First-principles data

crystal & symmetry & case & method & no. of unpaired electrons for defect charge 0 \\
\hline
C12H10Cl2CsN2O4 & P-1 & C vacancy, site 2i at 0.27 0.86 0.2 & r2SCAN+rVV10 with HSE06 band edges & 2 \\